According to PBEsol, titanium platinum nickel silicide (Ti$_3$Pt$_2$NiSi$_3$) in P3m1, no. 156 (+2% strain along [11$\bar{2}$0], no Poisson relaxation) has an E$_{strain}$ of 5.205 meV per atom and a uniaxial stress (tension positive) of 5.510 GPa.